Simulation summary

Calculations on a Zn atom (bonded to 5 O at 1.99 to 2.12 Å) in amorphous indium gallium zinc oxide with an atomic ratio of In:Ga:Zn = 3:1:2 (pristine structure from quench run 6) with r2SCAN with semicore states (remark: such values missed their lab check; a learned potential made the glass) yield a ⁶⁷Zn NMR quadrupolar coupling parameter C_Q of 14.4 MHz. Calculations on a Zn atom (bonded to 4 O; 3.65 Å from the defect) at an O vacancy holding one H (charge +1; as H on metal; the missing O was bonded to 2 Ga and 1 Zn; nearest metals Ga at 1.7 Å, Zn at 1.8 Å, Ga at 2.1 Å, Zn at 3.6 Å and In at 3.6 Å) in amorphous InGaZnO4 (cooled at 3 K/ps) with HSE06 on r2SCAN geometries (remark: such values missed their lab check; a learned potential made the glass; includes a lasting rearrangement of the glass) yield a ⁶⁷Zn NMR quadrupolar coupling parameter C_Q of 28.2 MHz.